Calculated properties

CCSD(T) with measured sublimation enthalpies gives the reaction Ru(acac)2(CO)2(g) + 2 SiH(CH3)3(g) → Ru(s) + 2 SiH3OC(CH3)(CHC(CH3)(O))(g) + 7/2 C2H4(g) + CO2(g) (acac: acetylacetonate) a reaction enthalpy at 298 K of 4.42 eV.

ωB97M-V with measured sublimation enthalpies predicts that the reaction Ir(EtCp)(cod)(g) + 2 chd(g) → Ir(s) + cyclo[C(CHCH3)CHCHCHCH](g) + 10/3 C6H6(g) + 9/2 H2(g) (chd: 1,3-cyclohexadiene, cod: 1,5-cyclooctadiene) (remark: this method missed its lab check) has a reaction enthalpy at 298 K of 1.05 eV.

ωB97M-V with measured sublimation enthalpies predicts that the net reaction Mo(CH₂CHCH₂)₄(gas) + 12 H₂O(gas) → Mo(solid) + 12 CO(gas) + 22 H₂(gas) (remark: this method missed its lab check) has a reaction enthalpy at 298 K of 13.07 eV.

ωB97M-V with measured sublimation enthalpies and rev-vdW-DF2's formation energy of the solid gives the reaction Mo((CH3)3CN)2(N(CH3)2)2(g) + Si2H6(g) → MoSi2(s) + 2 CH3C(CH2)CH3(g) + 2 CH3NCH2(g) + 5 H2(g) + N2(g) (remark: this method missed its lab check) a reaction enthalpy at 298 K of -0.24 eV.

ωB97M(2) with measured sublimation enthalpies and rev-vdW-DF2's formation energy of the solid predicts that the reaction 2 RuCp2(g) + 3 SiHCl3(g) + 13 H2(g) → Ru2Si3(s) + 10 C2H4(g) + 9 HCl(g) (remark: the same calculation in ωB97M-V missed its lab check) has a reaction enthalpy at 298 K of 5.18 eV.

ωB97M(2) with measured sublimation enthalpies predicts that the reaction Rh(EtCp)(cod)(g) + 9/4 CH3CH2OH(g) → Rh(s) + 9/4 CH2CO(g) + 15/2 C2H4(g) (cod: 1,5-cyclooctadiene) (remark: the same calculation in ωB97M-V missed its lab check) has a reaction enthalpy at 298 K of 7.43 eV.

CCSD(T) with measured sublimation enthalpies and rev-vdW-DF2's formation energy of the solid gives the reaction Rh(CH2CHCH2)3(g) + Al(C2H5)3(g) → RhAl(s) + 5/2 CH3CHCH2(g) + 15/4 C2H4(g) a reaction enthalpy at 298 K of -1.51 eV.

ωB97M(2) with measured sublimation enthalpies and rev-vdW-DF2's formation energy of the solid gives the reaction NiCl2(g) + SiH3Cl(g) → NiSi(s) + Cl2(g) + H2(g) + HCl(g) (remark: the same calculation in ωB97M-V missed its lab check) a reaction enthalpy at 298 K of 0.50 eV.

CCSD(T) with measured sublimation enthalpies and rev-vdW-DF2's formation energy of the solid predicts that the reaction 3 RhCp(CO)2(g) + 4 SiH3N(CH3)2(g) → Rh3Si4(s) + 3 CpH(g) + 4 CH3NCH2(g) + 6 CO(g) + 13/2 H2(g) has a reaction enthalpy at 298 K of 1.65 eV.

ωB97M(2) with measured sublimation enthalpies and rev-vdW-DF2's formation energy of the solid gives the reaction W(C6H6)2(g) + 5 SiH2Cl2(g) → WSi2(s) + 3 SiCl2(g) + 6 C2H2(g) + 3 H2(g) + 4 HCl(g) (remark: the same calculation in ωB97M-V missed its lab check) a reaction enthalpy at 298 K of 17.56 eV.

ωB97M-V with measured sublimation enthalpies and rev-vdW-DF2's formation energy of the solid gives the reaction Ti(CH3CH(CH3)O)4(g) + 3 Al(C2H5)3(g) → Al3Ti(s) + 4 CH3C(CH3)O(g) + 9 C2H4(g) + 13/2 H2(g) (remark: this method missed its lab check) a reaction enthalpy at 298 K of 12.05 eV.

ωB97M-V with measured sublimation enthalpies and rev-vdW-DF2's formation energy of the solid predicts that the reaction TaBr5(g) + 7 SiH2Cl2(g) → TaSi2(s) + 5/2 SiHCl3(g) + 5/2 SiH2Br2(g) + 13/2 HCl(g) (remark: this method missed its lab check) has a reaction enthalpy at 298 K of 2.66 eV.

CCSD(T) with measured sublimation enthalpies and rev-vdW-DF2's formation energy of the solid predicts that the reaction 3 Ir(Me-amd)(CO)2(g) + 10 SiH3Cl(g) → Ir3Si5(s) + 3 CH3CHNCH3(g) + 5 SiCl2(g) + 3 HCN(g) + 6 CO(g) + 33/2 H2(g) (Me-amd: N,N'-dimethylacetamidinate) has a reaction enthalpy at 298 K of 7.64 eV.

ωB97M(2) with measured sublimation enthalpies and rev-vdW-DF2's formation energy of the solid predicts that the reaction 2 PtCl2(CO)2(g) + 4 Si2Cl6(g) → Pt2Si(s) + 7 SiCl4(g) + 4 CO(g) (remark: the same calculation in ωB97M-V missed its lab check) has a reaction enthalpy at 298 K of -5.11 eV.